Calculated properties

compound & symmetry & case & functional & work function [eV] & expt. \\
\hline
orthorhombic V₃La₅O₇Se₆(0 1 0) & #59 & terminated by LaO (out of LaOSe), with O beneath & r2SCAN meta-GGA & 3.94 & - \\
hexagonal Al₃NiY₁₀(10-10) & #194 & terminated by 2 Y, with Y beneath & r2SCAN meta-GGA & 2.84 & - \\
cubic InCuNiTi(1 1 1) & #216 & terminated by half a plane of Cu, with In beneath & r2SCAN meta-GGA & 3.94 & - \\
tetragonal GaAuMg₂La(1 0 1) & #107 & La-terminated, with Mg beneath & r2SCAN meta-GGA & 2.58 & - \\
δ-MoN & P63mc & (0001) surface, ending in half a plane of N over N & r2SCAN meta-GGA & 5.86 & MoN (phase not stated): work function 5.33 eV (capacitor top electrode material) \\
hexagonal Y₅Si₃C(10-10) & #193 & Si-terminated, with Y beneath & r2SCAN meta-GGA & 4.77 & - \\
orthorhombic Sn₅Ba₃(0 0 1) & #63 & terminated by half a plane of Sn, with 2 Ba beneath & r2SCAN meta-GGA & 2.74 & - \\
tetragonal Rh₂NdB₂C(0 0 1) & #139 & NdC-terminated, with B beneath & r2SCAN meta-GGA & 3.13 & - \\
orthorhombic GaCoY(1 0 0) & #62 & Y-terminated, with Co beneath & r2SCAN meta-GGA & 2.57 & - \\
Mg2Ga5 & I4/mmm & (101) surface, ending in Ga over 2 Ga & r2SCAN meta-GGA & 4.30 & - \\
hexagonal SnAuGd(10-12) & #186 & Sn-terminated, with Gd₂Au beneath & r2SCAN meta-GGA & 3.78 & - \\
hexagonal PdSrAs(10-12) & #194 & PdAs-terminated, with 2 Sr beneath & r2SCAN meta-GGA & 3.81 & - \\
LaMgZn2 & Fm-3m & (100) surface, ending in LaMg over 2 Zn & r2SCAN meta-GGA & 3.13 & - \\
tetragonal Zn₂AuPd(0 0 1) & #123 & terminated by half a plane of Au, with Zn beneath & r2SCAN meta-GGA & 4.71 & - \\
orthorhombic Nb₃Sc₂Ge₄(0 0 1) & #62 & Nb-terminated, with 2 Ge beneath & r2SCAN meta-GGA & 4.19 & - \\
RuO2 & P42/mnm & (101) surface, ending in O over Ru & r2SCAN meta-GGA & 5.31 & RuO2 (P42/mnm): work function 4.95 eV (uniformly oxidised above 600 C) \\
rhombohedral Bi₄La₈SbTe₃(10-11) & #166 & terminated by half a plane of Bi₂Te₂, with 4 La beneath & r²SCAN+rVV10 & 4.27 & - \\
orthorhombic Ba₅P₉(1 1 1) & #43 & Ba-terminated, with P, P, P and Ba beneath & r²SCAN+rVV10 & 2.70 & - \\
monoclinic Ba₅P₅I₃(0 0 1) & #12 & I-terminated, with Ba, P and P beneath & r²SCAN+rVV10 & 3.57 & - \\
orthorhombic Ag₄Sr₃Sb₄(0 0 1) & #71 & Sr-terminated, with 2 Ag beneath & r²SCAN+rVV10 & 2.45 & - \\
cubic TaTi₃C₄(1 1 0) & #221 & terminated by half a plane of Ti₂C₂, with TiTaC₂ beneath & r2SCAN meta-GGA & 3.77 & - \\
tetragonal Cd₂Au₄Sr(1 0 1) & #139 & terminated by 2 Au, with Cd beneath & r2SCAN meta-GGA & 4.41 & - \\
HfTiN & Cmmm & (010) surface, ending in half a plane of Hf over Ti2N2 & r2SCAN meta-GGA & 3.47 & - \\
La2YHfAs4 & P2/m & (001) surface, ending in half a plane of La over 2 As & r²SCAN+rVV10 & 2.27 & - \\
Cr2P & P-62m & (11-21) surface, ending in 2 P over 2 Cr & r2SCAN meta-GGA & 4.54 & - \\
orthorhombic AuSrBaGe₂Si(0 0 1) & #69 & terminated by half a plane of Ba, with 2 Ge beneath & r2SCAN meta-GGA & 2.27 & - \\
tetragonal VTi₃La₂O₁₀(0 0 1) & #119 & TiO₂-terminated, with O, La, O, O, Ti, O and V beneath & r2SCAN meta-GGA & 2.79 & - \\
cubic AgNi₄Zr(1 0 0) & #216 & Ag-terminated, with 2 Ni beneath & r2SCAN meta-GGA & 4.57 & - \\
Cr5Ge3 & I4/mcm & (101) surface, ending in Cr over Ge & r2SCAN meta-GGA & 4.35 & - \\
cubic Fe₄NdSb₁₂(1 1 1) & #204 & terminated by NdSb₃ (out of NdSb₆), with 3 Sb, 3 Fe (out of 4 Fe) and 3 Sb beneath & r2SCAN meta-GGA & 4.37 & - \\
hexagonal NbAuS₂(10-11) & #187 & Nb-terminated, with S beneath & r2SCAN meta-GGA & 3.83 & - \\
monoclinic Ce₅C₆Br₃(2 0 -1) & #12 & C-terminated, with C beneath & r2SCAN meta-GGA & 4.87 & - \\